Cs5SrCaP3 in I-4m2 by PBE (remark: doubtful) → average electron effective mass 0.44 m_e